First-principles data

Q: What does vdW-DF2 give for a (010)-oriented surface of Cl4CsCu2Tl (space group I222) (d_slab = 7.9 Å)?
A: The valence band maximum below the vacuum level is 6.36 eV.

Q: What does rVV10 give for an ultrathin sheet of BiSiTe3 (space group P-31m) (2-layer slab)?
A: The valence band maximum below the vacuum level is 5.22 eV.

Task: estimate the HSE06 hybrid DFT result for a (100)-oriented surface of La2OSe2 (space group Cmc21) (d_slab = 4.2 Å).
Answer: valence band maximum below the vacuum level 6.37 eV

Q: What does r2SCAN meta-GGA give for an ultrathin sheet of AlBiSe?
A: The valence band maximum below the vacuum level is 4.53 eV.